Formula & Space group & Case & Theory & Density of states within about 0.2 eV of the Fermi level [states/eV per atom] & Shear modulus (Hill average) [GPa] & Young's modulus (Hill average) [GPa] & Elastic constant C11 [GPa] & Elastic constant C12 [GPa] & Elastic constant C44 [GPa] \\
\hline
WV$_2$ & Fd-3m, cubic & at the lattice parameters of TaV$_2$ & r2SCAN & 0.522 & 87.77 & 228.8 & 318.7 & 132.1 & 84.25 \\